the production of NCO⁻ plus Hf(NCO)$_2$ by dissociative attachment of a free electron to vapor-phase Hf(NCO)$_3$ was studied in r²SCAN-D4//ωB97X-D3(BJ) (remark: not checked against measurements), where its reaction threshold energy from thermochemistry at 0 K equals 2.13 eV.
Within PBE0-D3(BJ)//ωB97X-D3(BJ), the electron-induced loss of a singly charged fluorine cation from gas-phase GaFCl leaving neutral GaCl and 2 free electrons (remark: not checked against measurements) is found to have a reaction threshold energy from thermochemistry at 0 K of 20.48 eV.
Within r²SCAN-D4//ωB97X-D3(BJ), the electron-attachment-induced cleavage of vapor-phase MoCl$_4$I into neutral MoCl$_3$I and the atomic chlorine anion (remark: not checked against measurements) is found to have a reaction threshold energy from thermochemistry at 0 K of -1.45 eV.
gas-phase negative ion formation via e⁻ + C$_2$H$_3$F → C$_2$H$_3$⁻ + F (parent molecule: fluoroethylene) was studied in ωB97M-V//ωB97X-D3(BJ) (remark: not checked against measurements), where its reaction threshold energy from thermochemistry at 0 K equals 4.66 eV.
Within r²SCAN-D4//ωB97X-D3(BJ), the gas-phase dissociative ionization e⁻ + In(CF3)3 → In(CF3)2 + CF3⁺ + 2 e⁻ (remark: not checked against measurements) is found to have a reaction threshold energy from thermochemistry at 0 K of 11.29 eV.
Within PBE0-D3(BJ)//ωB97X-D3(BJ), the gas-phase ion-pair formation e⁻ + GeMe3(OPh) → GeMe2(OPh)⁺ + CH3⁻ + e⁻ (remark: not checked against measurements) is found to have a reaction threshold energy from thermochemistry at 0 K of 9.79 eV.
Within ωB97M-V//ωB97X-D3(BJ), the electron-induced loss of a singly charged fluorine cation from gas-phase ScF$_3$ leaving neutral ScF$_2$ and 2 free electrons (remark: not checked against measurements) is found to have a reaction threshold energy from thermochemistry at 0 K of 24.21 eV.
Within PBE0-D3(BJ)//ωB97X-D3(BJ), the gas-phase ion-pair formation e⁻ + Nb(NtBu)(NEt2) → Nb(NtBu)⁻ + NEt2⁺ (rearranged) + e⁻ (remark: not checked against measurements; a ground state's spin is unsure) is found to have a reaction threshold energy from thermochemistry at 0 K of 7.62 eV.
the gas-phase dissociative ionization e⁻ + ZnCpCl → ZnCp + Cl⁺ + 2 e⁻ was studied in PBE0-D3(BJ)//ωB97X-D3(BJ) (remark: not checked against measurements), where its reaction threshold energy from thermochemistry at 0 K equals 17.29 eV.
the gas-phase dissociative electron attachment e⁻ + SiH3(OiPr) → SiH2(OiPr) + H⁻ was studied in PBE0-D3(BJ)//ωB97X-D3(BJ) (remark: not checked against measurements), where its reaction threshold energy from thermochemistry at 0 K equals 3.11 eV.
Within B2GP-PLYP-D3(BJ)//ωB97X-D3(BJ), the gas-phase dissociative electron attachment e⁻ + WCl5(NCMe) → WCl4(NCMe)⁻ + Cl (NCMe: acetonitrile) (remark: not checked against measurements) is found to have a reaction threshold energy from thermochemistry at 0 K of 0.97 eV.
Within PBE0-D3(BJ)//ωB97X-D3(BJ), the gas-phase dissociative ionization e⁻ + AlF3(NCMe) → AlF2(NCMe)⁺ + F + 2 e⁻ (NCMe: acetonitrile) (remark: not checked against measurements) is found to have a reaction threshold energy from thermochemistry at 0 K of 12.78 eV.
the gas-phase dissociative ionization e⁻ + AuMe3(PMe3) → AuMe3⁺ + PMe3 + 2 e⁻ was studied in PBE0-D3(BJ)//ωB97X-D3(BJ) (remark: not checked against measurements), where its reaction threshold energy from thermochemistry at 0 K equals 9.91 eV.
Within r²SCAN-D4//ωB97X-D3(BJ), AsCl(g) + e⁻ → As⁻(g) + Cl(g) (remark: not checked against measurements) is found to have a reaction threshold energy from thermochemistry at 0 K of 2.44 eV.
Within r²SCAN-D4//ωB97X-D3(BJ), the gas-phase ion-pair formation e⁻ + BMe2(SiCl3) → BMe2⁺ + SiCl3⁻ + e⁻ (remark: not checked against measurements) is found to have a reaction threshold energy from thermochemistry at 0 K of 6.93 eV.
the gas-phase dissociative electron attachment e⁻ + SnCl2(NMe2) → SnCl(NMe2)⁻ + Cl was studied in r²SCAN-D4//ωB97X-D3(BJ) (remark: not checked against measurements), where its reaction threshold energy from thermochemistry at 0 K equals 1.54 eV.
the electron-attachment-induced cleavage of vapor-phase RhF$_2$(OH) into neutral RhF(OH) and the atomic fluorine anion was studied in ωB97M-V//ωB97X-D3(BJ) (remark: not checked against measurements), where its reaction threshold energy from thermochemistry at 0 K equals -0.50 eV.
Within ωB97M-V//ωB97X-D3(BJ), the gas-phase dissociative ionization e⁻ + Ru(Me-amd)2(CO)2 → Ru(Me-amd)(CO)2 + Me-amd⁺ (rearranged) + 2 e⁻ (Me-amd: N,N'-dimethylacetamidinato) (remark: not checked against measurements) is found to have a reaction threshold energy from thermochemistry at 0 K of 11.26 eV.
Within PBE0-D3(BJ)//ωB97X-D3(BJ), the gas-phase DI channel e⁻ + SbS$_2$ → 2e⁻ + SbS⁺ + S (remark: not checked against measurements) is found to have a reaction threshold energy from thermochemistry at 0 K of 10.37 eV.
the gas-phase DI channel e⁻ + SiI$_2$ → 2e⁻ + SiI⁺ + I was studied in CCSD(T)//ωB97X-D3(BJ) (remark: not checked against measurements), where its reaction threshold energy from thermochemistry at 0 K equals 9.93 eV.
Within PBE0-D3(BJ)//ωB97X-D3(BJ), the gas-phase ion-pair formation e⁻ + SnCl3(NHtBu) → SnCl2(NHtBu)⁺ + Cl⁻ + e⁻ (remark: not checked against measurements) is found to have a reaction threshold energy from thermochemistry at 0 K of 7.65 eV.
Within ωB97M-V//ωB97X-D3(BJ), the gas-phase dissociative ionization e⁻ + ReO2(NMe2) → ReO(NMe2)⁺ + O + 2 e⁻ (remark: not checked against measurements) is found to have a reaction threshold energy from thermochemistry at 0 K of 14.59 eV.
Within r²SCAN-D4//ωB97X-D3(BJ), the reaction Ga(GeH$_3$)Cl$_2$(g) + e⁻ → GaCl$_2$⁻(g) + GeH$_3$⁺(g) + e⁻ (remark: not checked against measurements) is found to have a reaction threshold energy from thermochemistry at 0 K of 7.92 eV.
Within ωB97M-V//ωB97X-D3(BJ), the electron-attachment-induced cleavage of vapor-phase SbH$_2$Cl into neutral SbHCl and the atomic hydrogen anion (remark: not checked against measurements) is found to have a reaction threshold energy from thermochemistry at 0 K of 1.91 eV.